{"compound": "bare α-Al2O3(0001)", "system": "etch step *Al + *OH + HBr(g) → *Al-Br + H2O(g) (HBr turning OH into H2O; once the site has reacted with 1 HBr), 1.37 nm² cell", "method": "r2SCAN+rVV10", "Al-Br distance at the transition state (a bond that the reaction forms) [Å]": 2.54, "O-H distance at the transition state (a bond that the reaction forms) [Å]": 1.67, "scissile Br–H bond length in the transition structure [angstrom]": 1.52, "O-Al distance at the transition state (a bond that the reaction breaks, shortest of 3) [Å]": 1.88, "O-Al distance at the transition state (a bond that the reaction breaks, longest of 3) [Å]": 2.58}